Formula, Space group, Theory, Remark, Result
cubic Sc₂Pd₂O₇, "Fd3̄m, cubic", DFT-r2SCAN, -, single-crystal elastic constant C11 381 GPa; single-crystal elastic constant C12 135 GPa; single-crystal elastic constant C44 106 GPa
tetragonal InCu₂BSe₄, "I4̄, tetragonal", DFT-r2SCAN, -, single-crystal elastic constant C16 -1.9 GPa
La2NiIn, P4/mmm, DFT-r2SCAN, -, single-crystal elastic constant C11 79.4 GPa; single-crystal elastic constant C12 34.0 GPa; single-crystal elastic constant C13 48.8 GPa; single-crystal elastic constant C33 76.9 GPa; single-crystal elastic constant C44 16.3 GPa; single-crystal elastic constant C66 15.5 GPa
orthorhombic Ti₂Si₃, "Fmmm, orthorhombic", DFT-r2SCAN, -, single-crystal elastic constant C44 134 GPa; single-crystal elastic constant C55 92.8 GPa; single-crystal elastic constant C66 120 GPa
orthorhombic Ga₂BaB₂O₇, "Cmcm, orthorhombic", DFT-r2SCAN, -, single-crystal elastic constant C44 21.7 GPa; single-crystal elastic constant C55 15.8 GPa; single-crystal elastic constant C66 70.1 GPa
Sc6P2OS3, C2/m, DFT-r2SCAN, -, single-crystal elastic constant C44 99.8 GPa; single-crystal elastic constant C55 65.6 GPa; single-crystal elastic constant C66 61.2 GPa; single-crystal elastic constant C15 12.5 GPa; single-crystal elastic constant C25 -8.4 GPa; single-crystal elastic constant C35 -8.3 GPa
B2 LuIr, Pm-3m, DFT-r2SCAN, -, single-crystal elastic constant C11 198 GPa; single-crystal elastic constant C12 141 GPa; single-crystal elastic constant C44 76.7 GPa
tetragonal GaCu₄Y₂Si₃, "P4̄m2, tetragonal", DFT-r2SCAN, -, single-crystal elastic constant C11 208 GPa; single-crystal elastic constant C12 44.6 GPa; single-crystal elastic constant C13 100 GPa; single-crystal elastic constant C33 170 GPa; single-crystal elastic constant C44 78.1 GPa; single-crystal elastic constant C66 66.7 GPa
monoclinic MnSb₂F₈, "C2/m, monoclinic", r²SCAN+U+rVV10, -, single-crystal elastic constant C11 59.6 GPa; single-crystal elastic constant C12 12.6 GPa; single-crystal elastic constant C13 30.7 GPa; single-crystal elastic constant C22 131 GPa; single-crystal elastic constant C23 25.6 GPa; single-crystal elastic constant C33 50.1 GPa
orthorhombic Ga₃Zn₁₃, "Amm2, orthorhombic", DFT-r2SCAN, elastically unstable, single-crystal elastic constant C11 241 GPa; single-crystal elastic constant C12 33.8 GPa; single-crystal elastic constant C13 39.2 GPa; single-crystal elastic constant C22 96.6 GPa; single-crystal elastic constant C23 64.4 GPa; single-crystal elastic constant C33 51.0 GPa
orthorhombic TiNa₂Cl₄, "Pbam, orthorhombic", r²SCAN+U, -, single-crystal elastic constant C11 50.3 GPa; single-crystal elastic constant C12 21.8 GPa; single-crystal elastic constant C13 18.1 GPa; single-crystal elastic constant C22 39.6 GPa; single-crystal elastic constant C23 19.9 GPa; single-crystal elastic constant C33 49.2 GPa
YZn2, Imma, DFT-r2SCAN, -, single-crystal elastic constant C44 44.9 GPa; single-crystal elastic constant C55 59.1 GPa; single-crystal elastic constant C66 43.6 GPa